- CaTmNiGe3 (calcium thulium nickel germanide) [Pmmn]: DFT (r2SCAN) enthalpy of formation -0.69 eV per atom
- CaZnIn [P-62m]: DFT (r2SCAN) enthalpy of formation -0.42 eV per atom
- Mg2CdMnTe4 (magnesium cadmium manganese telluride) [Pnma]: r²SCAN+rVV10 enthalpy of formation -0.75 eV per atom
- CsLuI3 (cesium lutetium iodide) [P6_3/mmc]: hybrid DFT (HSE06) enthalpy of formation -1.43 eV per atom
- Hf2Ti2Ag3 intermetallic [I4/mmm]: DFT (r2SCAN) enthalpy of formation -0.05 eV per atom
- defect chalcopyrite MnGa2Se4: DFT (r2SCAN) enthalpy of formation -0.79 eV per atom
- Fe7O12 (iron oxide) [R-3]: r²SCAN+U enthalpy of formation -1.44 eV per atom
- TcO(SeO4)·H2O [C2]: DFT (r2SCAN) enthalpy of formation -1.01 eV per atom